DFT results

Compound, Space group, Method, Shear modulus [GPa], Young's modulus [GPa]
In3Zr6N4, "P-6m2, hexagonal", r2SCAN meta-GGA, 78.5, 201